First-principles data

zinc-blende ZnSe [#216], Sb on the Se site, charge state -1 by r2SCAN → distance of the antimony atom from its nominal lattice position 0.01 Å
amorphous phase of In-Ga-Zn-O with 1:3:2 cation stoichiometry, O atom (bonded to 1 In and 2 Zn at 1.83 to 2.08 Å), pristine, quenched model 8 by HSE06 on r2SCAN geometries (remark: such values missed their lab check; a learned potential made the glass) → ¹⁷O NMR quadrupolar coupling parameter C_Q 5.35 MHz